Simulation summary

Task: estimate the r²SCAN+rVV10 result for Cs4 Mn1 S4 [Immm].
Answer: ρ 3.61 g/cm³, energy relative to the most stable decomposition products 126 meV/atom and cohesion energy 3.25 eV per atom

Task: estimate the DFT-r2SCAN result for In3 Ir1 [Pnma].
Answer: ΔE_f -0.27 eV per atom

Task: estimate the DFT-PBE result for Hf1 O6 Sb1 Y1 [P3̄1c].
Answer: volume 13.6 Å³ per atom

Q: What does DFT-HSE06 give for Hf5 Mg2 O12 [P1]?
A: The calculated band gap E_g is 6.12 eV.